compound; symmetry; functional; theoretical energy gap [eV]
orthorhombic SrCaSn; Pnma, No. 62; GW (G0W0@r²SCAN); 0.8
tetragonal Ba5Sb2O2; P4/mmm, No. 123; GW (G0W0@r²SCAN); 1.3
triclinic C10H5IO3; P-1, No. 2; r²SCAN+rVV10; 2.4
Ba2Mn(PO4)2; P21/c; DFT-HSE06; 5.3